Simulation summary

At the HISS level, PbMgC2O6 (space group R-3) shows an elastic constant C13 of 62.85 GPa, an elastic constant C33 of 95.34 GPa, an elastic constant C44 of 33.09 GPa, a Poisson's ratio (Hill average) of 0.314, a longitudinal speed of sound in a polycrystal of 5.353 km/s and a transverse speed of sound in a polycrystal of 2.789 km/s.